Al(111)/NiAl(110) interface (fcc/CsCl structure), written bottom/top, 10:6 surface unit cells matched, mismatch strain up to 0.7%, each crystal twisted by 19° from the previous one (close-packed rows) by r²SCAN (remark: an idealized interface) => Bader charge transfer per unit area, bottom Al (positive when this Al donates electrons) 5.8 e/nm², net Bader charge per unit area of the upper NiAl -5.8 e/nm²